Computed values

| Compound | Space group | Case | Theory | Remark | top zone-centre optical mode [cm^-1] |
|---|---|---|---|---|---|
| ZrTaSnS6 | P3m1 | at p = 3 GPa | r2SCAN+D3(BJ) | without LO-TO splitting | 390 |
| Be2Hg2STe3 | Pmm2 | - | DFT-PBEsol | without LO-TO splitting | 485 |